{"formula": "Al3 B1 N2 P2", "sg": "P4̄m2", "xc": "MS2", "V/N [Å^3/atom]": 12.8}
{"formula": "Cd1 Cs1 F6 Y1", "sg": "P312", "xc": "r2SCAN+D3(BJ)-ATM+SOC", "formation energy per atom [eV per atom]": -3.42}